ordered Mg0.75Zn0.25O in I4/mmm | r2SCAN+rVV10 | theoretical density: 4.50 g/cm^3 | ΔE vs. competing phases: 16 meV/atom | E_coh per atom: 4.99 eV per atom
ordered Na0.5Li0.5La2CoO6 in P-1 | r²SCAN | heat of formation: -2.53 eV per atom
cesium copper niobium telluride Cs2CuNbTe4 in C2 | r²SCAN | bulk modulus K: 14 GPa
LiLa2CuO2Te2 in P-4m2 | r²SCAN | heat of formation: -2.30 eV per atom
strontium calcium cadmium fluoride SrCaCdF6 in P4/nmm | r2SCAN for the defects, against the other code's G0W0 band edges | p-type doping limit above the G0W0 VBM: 1.61 eV | n-type Fermi-level limit below the G₀W₀ conduction band edge: 0.91 eV
Bi7Te8Se2Cl2 in R-3m | r2SCAN+rVV10 | heat of formation: -0.41 eV per atom
Hf3SnC2Sb in R3m, (0001) surface | r²SCAN | surface energy: 0.07 J m⁻²
Th3Ni3Sb4 in R3m | r²SCAN | lowest energy change on exchanging the positions of two dissimilar atoms: 0.39 eV
Ir2Si in Pnma, (112) surface | r²SCAN | vacuum work function: 4.97 eV
shandite Ni3Sn2S2 | r²SCAN | theoretical density: 6.93 g/cm^3 | ΔE vs. competing phases: 0 meV/atom | total DOS at the Fermi energy: 0.40 per eV per atom; vs lab value: density = 6.97 g/cm³ (rhombohedral, calculated from X-ray cell)
ordered Ga0.25Al0.75Sb0.5As0.5 in C2, hydrogen interstitial defect (H_i) | r2SCAN+rVV10, against HSE06's band edges | distance of the deepest charge transition level from the closer band edge: 0.56 eV | donor depth below Ec: 1.21 eV | energy of the defect's acceptor level (E_VBM = 0): 0.56 eV | H⁺ interstitial formation energy at the valence band edge: 1.24 eV
gadolinium copper oxide GdCuO2 in R-3m | HSE06 | maximum atomic magnetic moment μ_max: 6.88 Bohr magnetons | Js: 0.00 T | energy advantage of parallel spin alignment over the best alternative arrangement: -3 meV per magnetic atom
ordered AlGe0.75Si0.25Te in R-3m | r2SCAN+rVV10 | shear modulus μ: 20 GPa | Young's modulus (Y): 49 GPa
Ti-W-Re compound Ti2WRe in Fm-3m | r²SCAN | heat of formation: -0.13 eV per atom
DyGaO3 in Pnma, Zn on Ga's site | derived from HSE06, and from the study of a defect (r2SCAN, against HSE06's band edges, with one trapped carrier's self-interaction removed) (remark: 4f levels left out) | energy separation between the dopant's acceptor level and the closer band edge: 1.50 eV
molybdenum gallium silicide Mo2GaSi3 in P4mm, (001) slab | r²SCAN | surface energy: 1.67 J m⁻²